Within PBEsol, ZrMo3C2N2 [#12] (remark: without LO-TO splitting) is found to have a highest Γ-point phonon frequency of 683 cm^-1.

Within PET-OMat-S (machine-learned potential), Pt3Au2 [R-3m] (remark: without LO-TO splitting) is found to have a highest Γ-point phonon frequency of 165 cm^-1.

Within PET-OMat-S (machine-learned potential), MgY2Se3 [I4/mmm] (remark: without LO-TO splitting) is found to have a highest Γ-point phonon frequency of 233 cm^-1.

Within PBEsol, the zirconium titanium germanide ZrTiGe [#139] (remark: without LO-TO splitting) is found to have a highest Γ-point phonon frequency of 306 cm^-1.

the scandium palladium oxide Sc3PdO [#140] was studied in SevenNet-l3i5 (machine-learned potential) (remark: without LO-TO splitting), where its highest Γ-point phonon frequency equals 350 cm^-1.

Within SevenNet-l3i5 (machine-learned potential), Ag2Au2AsF [#43] (remark: without LO-TO splitting) is found to have a highest Γ-point phonon frequency of 201 cm^-1.

Cs2ThI6 [P-3m1] was studied in PBEsol (remark: without LO-TO splitting), where its highest Γ-point phonon frequency equals 150 cm^-1.

Within PBEsol, AgCu intermetallic [#65] (remark: without LO-TO splitting) is found to have a highest Γ-point phonon frequency of 244 cm^-1.

Within PBEsol, CsRbTlBi intermetallic [#44] (remark: without LO-TO splitting) is found to have a highest Γ-point phonon frequency of 93 cm^-1.

CoCu6 intermetallic [#166] was studied in MEAM (force field) (remark: without LO-TO splitting), where its highest Γ-point phonon frequency equals 228 cm^-1.

Within PBEsol, Mn4AlC2As [P-6m2] (remark: without LO-TO splitting) is found to have a highest Γ-point phonon frequency of 638 cm^-1.

Within PBEsol, Sc4Cu2ZnAl intermetallic [#166] (remark: without LO-TO splitting) is found to have a highest Γ-point phonon frequency of 309 cm^-1.